{"formula": "CeCo4B4-type HoRh₄B₄", "xc": "DFT-r2SCAN", "CIE 1976 lightness": 77, "CIELAB a*": 3, "CIELAB b*": -1, "colour coordinate C* (CIELAB)": 3}
{"formula": "TiCoRhSn", "sg": "F-43m", "xc": "DFT-r2SCAN", "CIE 1976 lightness": 78, "CIELAB a*": -1, "CIELAB b*": 1, "colour coordinate C* (CIELAB)": 2}